Formula; Symmetry; Theory; Result
tetragonal K3MgBr5 (potassium magnesium bromide); I4/mcm, #140; r2SCAN+rVV10; "electron eff. mass (ab plane) 0.37 mₑ; conduction-band effective mass along c 0.35 mₑ"
tetragonal BaAu2Zn2 intermetallic; I4/mmm, #139; r2SCAN; "average Bader volume per Ba atom 26.1 Å^3; average Bader volume per Au atom 27.9 Å^3; average Bader volume per Zn atom 16.2 Å^3"
monoclinic Tl3GdBr6 (thallium gadolinium bromide); C2, #5; r2SCAN+rVV10 shifted to the HSE06 gap; "direct-transition absorption onset at α = 1 × 10⁴ cm⁻¹ 4.80 eV; calculated blueshift of the absorption onset from the bandgap 0.90 eV; direct-transition absorption onset at α = 10 × 10⁴ cm⁻¹ 5.01 eV; direct contribution to the absorption coefficient at 589 nm 0.00 per μm; η_max of an ideal 0.5 μm thick solar cell (direct transitions only) 0.0 %"
V4Ru5Si; P4/mmm; r2SCAN; formation energy from the elements -0.40 eV per atom
orthorhombic TaNbV2Ni2 intermetallic; Amm2, #38; r2SCAN; calculated band-gap energy 0.00 eV
monoclinic La3Fe2Al3 intermetallic; C2/m, #12; r2SCAN; volume 23.5 A^3/atom
tetragonal La4Ag3Au intermetallic; P4/mmm, #123; r2SCAN; "shortest La–Au bond length 3.25 Å; shortest La–Ag bond length 3.28 Å"
monoclinic Ba2HfSe4 (barium hafnium selenide); P21/m, #11; r2SCAN+rVV10; energy spacing of the two uppermost valence bands 0.03 eV
α-lead tetragermanate; -; HSE06; "calculated smallest direct gap 5.14 eV; calculated electronic band gap Eg with SOC included 4.72 eV; calculated spin-orbit-corrected direct band-gap energy 4.75 eV"
monoclinic Li2CrP2O8; Cc, #9; r2SCAN+U; "EFG Vzz (Cr) -6.62 ×10²¹ V/m²; η of the EFG at Cr 0.77; Cr quadrupolar coupling magnitude 24.0 MHz; highest zero-field quadrupole resonance frequency of the Cr nuclei 13.1 MHz"
cubic Ba6Sr2Pt intermetallic; Fm-3m, #225; r2SCAN; "N_5d(EF) of Ba in states/(eV·Ba atom) 0.75; N_4d(EF) of Sr in states/(eV·Sr atom) 0.76; N_5d(EF) of Pt in states/(eV·Pt atom) 0.038"
triclinic Tl2MnAuBr6 (thallium manganese gold bromide); P1, #1; r2SCAN+U+rVV10 shifted to the HSE06 gap; "index of refraction at 30° to the a-axis for a wavelength of 589 nm 1.71; refractive index at 589 nm in a direction 36° from the b axis 2.02; RI at 589 nm (49° from the c axis) 2.20"